Computed values

PET-MAD-S 1.6 (machine-learned potential) run on TaVWRu in P4mm, -4.5% uniaxial strain along [110] finished: frequency of the lowest Γ-point optical mode (negative values denote imaginary frequencies) = 119.7 cm^-1